Calculated properties

Compound & Symmetry & Functional & Absorption cross section per unit volume of a small sphere in water from 400 to 700 nm [μm²/μm³] & Absorption cross section per unit volume of a small sphere in water from 700 to 1350 nm [μm²/μm³] \\
\hline
CaIn & No. 65 & r2SCAN & 23 & 5.7 \\
Sr$_{3}$Zn$_{4}$Sn$_{2}$ & No. 12 & r2SCAN & 26 & 4.6 \\
NiAlSi & Pnma & r2SCAN & 17 & 7.6 \\
Ba2NiPd3Sb4 & P-4m2 & r2SCAN & 25 & 8.6 \\
Heusler Pd$_{2}$TiAl & - & r2SCAN & 18 & 6.8 \\
PdAu$_{3}$In$_{3}$Sn$_{3}$ & No. 156 & r2SCAN & 10 & 2.9 \\
Ca$_{8}$AgGa$_{2}$ & No. 12 & r2SCAN & 33 & 6.7 \\
Sr2Cu4GeP3 & P-4m2 & r2SCAN & 17 & 8.7 \\
Rh2CrGe & I4/mmm & r2SCAN & 9.0 & 2.1 \\
Sr$_{4}$AuGa$_{3}$ & No. 25 & r2SCAN & 28 & 8.9 \\
ScZr$_{2}$Ru & No. 71 & r2SCAN & 13 & 4.8 \\
KNa$_{6}$Au$_{4}$ & No. 187 & r2SCAN & 40 & 11 \\